Computed values

Within r2SCAN, Sn2PtIr [P-3m1, No. 164] is found to have a real part ε1 of the complex permittivity for 633 nm light of -8.1 and an imaginary part of the relative permittivity at 633 nm of 14.

NiK3O2 [P4_2/mnm, No. 136] was studied in r2SCAN, where its mean combined spin moment of each Ni atom and the polarization it induces equals 1 μ_B.